Calculated properties

Calculations on interstitial Ga near the interface of amorphous SiO2 on amorphous InGaZnO4 (model 2) (0.9 Å into amorphous InGaZnO4 from interface 2, bonded to 5 O at charge +3 and to 3 O + 1 Si at charge +1) with HISS (remark: one site in one model; shallow levels aren't counted; includes a wider rearrangement of the stack) yield a preferred charge state for a Fermi level at the valence band top of amorphous InGaZnO4 of 3 e and a q(EF = E_CBM), a-InGaZnO4 of 1 e.